Calculated properties

crystal	space group	lab value	theory	result
chalcopyrite AlAgS$_{2}$	-	density 3.94 g/cm³ (chalcopyrite)	r2SCAN	ρ 3.89 g/cm3; signed distance to the hull of all other phases (positive above) -79 meV atom⁻¹; atomization energy per atom 4.01 eV per atom
TlLaSe2	R-3m	-	r2SCAN	ε$_{elec}$ from r2SCAN 7.04
Zn$_{2}$GeS$_{4}$	I$\bar{4}$2m, No. 121	-	r2SCAN	formation energy per atom -0.7 eV per atom